{"formula": "BiGa4In(11-20) surface", "sg": "P6/mmm", "case": "slab thickness = 7.1 Å", "xc": "PBEsol+D3", "remark": "doubtful: it includes the strain energy of another functional's geometry", "specific surface energy [J m-2]": 0.65}
{"formula": "Al4InPSb4(100) surface", "sg": "I-4", "case": "slab thickness = 19.2 Å", "xc": "HSEsol", "calculated E_gap [eV]": 1.07}
{"formula": "Ag9Zn2Ga", "sg": "P4/mmm", "case": "neutral Zn-on-Ag antisite (site 4 of 4), 24-atom cell, from the pure elements", "xc": "PBEsol", "defect formation energy [eV]": -0.07}
{"formula": "CoBaSi2", "case": "(100) thin film, thickness ≈ 10 Å, indices referred to the ordered cell, La substituted for the outermost Ba", "xc": "SOGGA", "work function [eV]": 3.66}
{"formula": "TaTi", "sg": "P4/mmm", "xc": "PET-OMAD-S (machine-learned potential)", "E_form [eV atom⁻¹]": 0.05}
{"formula": "PbTl2CaBr6", "sg": "R3", "xc": "PBEsol", "direction-averaged optical dielectric constant": 4.223, "static refractive index n(0) averaged over directions": 2.055, "linear birefringence (e-ray index minus o-ray index)": -0.047}
{"formula": "Al2NP", "sg": "R3m", "case": "Sn substituting for P, 1 in 7", "xc": "r²SCAN+D3(BJ)", "cell spin magnetic moment [μB]": 1, "maximum atom-resolved spin moment [μB]": 0.049}
{"formula": "VTiO4", "sg": "P21/m", "case": "Br-for-O substitution (site 4 of 4), sublattice concentration 1/16", "xc": "HSE06", "remark": "doubtful", "calculated maximum gap around the Fermi energy [eV]": 2.146}
{"formula": "Mo2CoNiSi2", "sg": "R3m", "case": "(11-20) surface, 5.8 Å film", "xc": "HSE06", "calculated E_gap [eV]": 0.00}
{"formula": "InPd2La2", "sg": "P4/mbm", "case": "Ag-for-Pd substitution, sublattice concentration 1/12", "xc": "HSE06", "substitution energy [eV]": 1.37}
{"formula": "Pb4Sr4Si3Ge", "sg": "Pm", "xc": "MACE-MPA-0 (machine-learned potential)", "incompressibility [GPa]": 39}
{"formula": "TiBaO3(001) surface", "sg": "P21/m", "case": "slab thickness = 6.3 Å", "experiment": "TiBaO3 (phase not stated): electron affinity 3.82 eV (conduction band minimum relative to vacuum)", "xc": "vdW-DF2", "E_vac − E_CBM [eV]": 2.06}
{"formula": "Pt2Sc2Ba", "sg": "I4/mmm", "case": "Zr-for-Sc substitution, sublattice concentration 1/10", "xc": "r2SCAN", "substitution energy [eV]": 0.58}
{"formula": "Zr6C3O2", "sg": "C2/m", "xc": "r2SCAN", "density of states within about 0.4 eV of the Fermi energy [states/eV per atom]": 0.291, "Hill shear modulus [GPa]": 117.2, "VRH-averaged elastic modulus E [GPa]": 292.1, "Poisson's ratio (Voigt–Reuss–Hill average)": 0.246, "longitudinal sound velocity v_l (polycrystalline) [km s⁻¹]": 7.183, "transverse sound velocity v_t of the polycrystalline aggregate [km s⁻¹]": 4.170}
{"formula": "Al5In2P3As4", "sg": "R3m", "case": "S-for-As substitution (site 3 of 4), sublattice concentration 1/12", "xc": "HSE06", "remark": "doubtful: it includes the strain energy of another functional's geometry", "substitution energy [eV]": 0.71}
{"formula": "In2Al3PAs4", "sg": "R3m", "xc": "r2SCAN", "unit-cell edge length a [Å]": 4.103, "cell parameter along the c axis [Å]": 50.45}
{"formula": "HgCdMgTe3", "sg": "P-4m2", "case": "In-for-Cd substitution, sublattice concentration 1/4", "xc": "TASK", "calculated maximum gap around the Fermi energy [eV]": 1.208, "calculated electronic gap between occupied and empty levels [eV]": 0.000}
{"formula": "W2S3Te", "sg": "P2/m", "case": "2D form, 2 monolayers", "xc": "PET-OMat-S+D3(BJ) (machine-learned potential)", "cleavage energy E_cl [J m-2]": 0.54}
{"formula": "IrPS3Se", "sg": "C2/m", "case": "2D form, 1 ML", "xc": "r²SCAN+D3(BJ)", "E_form [eV atom⁻¹]": -0.34}
{"formula": "α-WB", "sg": "I41/amd", "case": "(100) surface, 6.2 Å film", "xc": "HSEsol", "density of states within about 0.2 eV of the Fermi energy [states/eV per atom]": 0.355}
{"formula": "RhIrBaP2", "sg": "I-4m2", "xc": "HSE06", "density of states within about 0.2 eV of the Fermi energy [states/eV per atom]": 0.405}
{"formula": "PtS", "sg": "P42/mmc", "case": "C substituting for S, 1 in 16", "xc": "r2SCAN", "unit-cell edge length a [Å]": 3.436, "cell parameter along the c axis [Å]": 6.168, "average bond length at the dopant site (4 nearest neighbors) [Å]": 2.042, "per-atom volume change ΔV/V_0 [%]": -2.470}
{"formula": "Hf3ZrS4Se4", "sg": "P2/m", "case": "neutral Se vacancy (next to 1 Hf and 2 Zr), 24-atom cell, from the pure elements", "xc": "PBEsol", "remark": "doubtful: it includes the strain energy of another functional's geometry", "defect formation energy [eV]": 3.49}
{"formula": "Al2CoFe", "sg": "P4/mmm", "case": "neutral Co on the Al site, biaxially strained by +2.25% in the (001) plane, supercell of 32 atoms, pure-element chemical potentials", "xc": "PET-OMat-S (machine-learned potential)", "defect formation energy [eV]": 1.27}